First-principles data

Within HSE12s, ordered Ba0.5Ca0.5Se3 (Amm2, no. 38) (remark: doubtful: the cell and its end members may not have kept one structure) is found to have a ΔE_mix vs. Cmcm BaSe3 and Cmcm CaSe3 of 23.18 meV atom⁻¹.